Simulation summary

HISS gives a neutral In vacancy (next to 12 Cu, 1 In and 3 Sn) in Cu8In3Sn (P3m1, no. 156) (36-atom cell) a DOS within ~0.4 eV of E_F of 0.210 states/eV per atom. r2SCAN+D3(BJ) gives Hf2Se4Te2Ti (C2/m, no. 12) (remark: doubtful) a DOS within ~0.4 eV of E_F of 0.273 states/eV per atom. BLYP predicts that PtIn5 (Fmmm) has a DOS within ~0.4 eV of E_F of 0.265 states/eV per atom. r2SCAN+D3(BJ) predicts that a neutral O interstitial in Hf3Se9TeV2 (P3m1, no. 156) (45-atom cell) has a DOS within ~0.4 eV of E_F of 0.338 states/eV per atom, a spin polarization ratio near the Fermi energy of 63.97 %, a net μ_spin per cell of 7.975 μ_B and a max. atomic spin moment m_s of 1.756 μ_B. r2SCAN+rVV10 predicts that BCCuY (P4/nmm, no. 129) has a DOS within ~0.4 eV of E_F of 0.260 states/eV per atom. rVV10 predicts that a neutral Se interstitial in Hf5S3Se5Te2 (P3m1) (45-atom cell) has a DOS within ~0.4 eV of E_F of 0.288 states/eV per atom. r2SCAN+SOC gives Pb substituting for Sb (4-fold site) in Sr2Ag4BiSb3 (P-4m2) (1 in 12) a DOS within ~0.4 eV of E_F of 0.234 states/eV per atom. HSE gives substitutional C on the N site (site 2 of 2) in N3Sc4Zn (P6_3/mmc, no. 194) (16.7% C) a DOS within ~0.4 eV of E_F of 0.264 states/eV per atom. r2SCAN+D3(BJ)-ATM gives neutral Au on the Ag site (next to 9 Ag and 3 Au) in Ag2Au2In (R3m, no. 160) (35-atom cell) a DOS within ~0.4 eV of E_F of 0.304 states/eV per atom. vdW-DF-cx gives substitutional Na on the Ca site (next to 3 Ag, 6 P and 3 Zn) in Ag2Ca3P4Zn2 (P-3m1, no. 164) (1 in 9) a DOS within ~0.4 eV of E_F of 0.085 states/eV per atom. GGA-PBEsol gives substitutional Ag on the Pd site (11-fold site) in Fe2P-type GePd2 (8.33% Ag) a DOS within ~0.4 eV of E_F of 0.194 states/eV per atom. optB88-vdW predicts that substitutional Sr on the Ba site in BaLaTe2 (R3m, no. 160) (1 in 7) has a DOS within ~0.4 eV of E_F of 0.543 states/eV per atom. vdW-DF2 gives Ir2TaZr (P4/mmm, no. 123) a DOS within ~0.4 eV of E_F of 0.760 states/eV per atom. HSE gives substitutional Sb on the Hg site in HgIn4SeTe2 (P2/m, no. 10) (1 in 4) a DOS within ~0.4 eV of E_F of 0.309 states/eV per atom. N12 gives Pt substituting for Ru in LaYRu4 (F-43m) (1 in 16) a DOS within ~0.4 eV of E_F of 1.280 states/eV per atom. vdW-DF gives substitutional Cd on the Cu site in Au2CoCuSn4 (P2/m, no. 10) (1 in 4) a DOS within ~0.4 eV of E_F of 0.525 states/eV per atom. HSE gives L10 NiMn (P4/mmm) a DOS within ~0.4 eV of E_F of 0.136 states/eV per atom, a spin polarization ratio near the Fermi energy of 92.75 % and a max. atomic spin moment m_s of 3.989 μ_B. HSE gives a neutral Al vacancy (next to 10 Al and 2 Ti) in Al7Ti (Fm-3m, no. 225) (32-atom cell) a DOS within ~0.4 eV of E_F of 0.484 states/eV per atom. r2SCAN+SOC predicts that substitutional Bi on the Ir site in CaIrO3 (Cmcm, no. 63) (1 in 6) has a DOS within ~0.4 eV of E_F of 0.381 states/eV per atom. r²SCAN gives neutral Mg on the In site (3-fold site) in In4La3Mg2 (C2/m, no. 12) (36-atom cell) a DOS within ~0.4 eV of E_F of 0.605 states/eV per atom. optB88-vdW predicts that Nb substituting for Ti in TiRhCu4 (F-43m) (1 in 4) has a DOS within ~0.4 eV of E_F of 0.572 states/eV per atom. r²SCAN gives a neutral S vacancy in Hf4N2SZn (P-6m2, no. 187) (32-atom cell) a DOS within ~0.4 eV of E_F of 0.321 states/eV per atom. rVV10 gives As substituting for Te (site 2 of 4) in W3VS4Te4 (P3m1) (1 in 16) a DOS within ~0.4 eV of E_F of 0.276 states/eV per atom, a spin polarization ratio near the Fermi energy of -6.85 %, a net μ_spin per cell of 3.542 μ_B and a max. atomic spin moment m_s of 0.786 μ_B. r²SCAN predicts that a neutral Sb vacancy in ordered ScAs0.5Sb0.5 (P6_3/mmc, no. 194) (32-atom cell) has a DOS within ~0.4 eV of E_F of 0.367 states/eV per atom. HSE gives substitutional Pt on the Ni site in C2InNb4Ni (P-6m2, no. 187) (1 in 4) a DOS within ~0.4 eV of E_F of 0.355 states/eV per atom. GGA-PBEsol gives D022 Ni3V (remark: doubtful: it relaxed to a cell whose proportions differ from the given one's by over 8%) a DOS within ~0.4 eV of E_F of 0.819 states/eV per atom. r²SCAN gives substitutional Mo on the Zr site (next to 3 C and 3 N) in CN2TiZr2 (P3m1, no. 156) (25% Mo) a DOS within ~0.4 eV of E_F of 0.365 states/eV per atom. LDA predicts that a neutral vanadium vacancy (site 4 of 4) in RuV15 (Pm-3m, no. 221) (32-atom cell) has a DOS within ~0.4 eV of E_F of 1.389 states/eV per atom. vdW-DF2 predicts that substitutional Mn on the Pt site in A15 Nb3Pt (Pm-3n, no. 223) (1 in 8) has a DOS within ~0.4 eV of E_F of 1.050 states/eV per atom. GGA-PBEsol predicts that Ni3RuSi4 (R3, no. 146) has a DOS within ~0.4 eV of E_F of 0.305 states/eV per atom. rev-vdW-DF2 gives Pd4Se3S5 (P3m1) a DOS within ~0.4 eV of E_F of 0.354 states/eV per atom. r2SCAN+SOC gives a neutral Hf-on-Bi antisite in Hf3Zr3ZnBi2 (P31m) (27-atom cell) a DOS within ~0.4 eV of E_F of 0.676 states/eV per atom.